Within HSE06-D3(BJ)//r2SCAN+rVV10, gaseous GaF(OCH3)2 (remark: only r2SCAN+rVV10 has a lab check's verdict) is found to have a ΔE for 2 monomers → dimer, per dimer of -2.21 eV.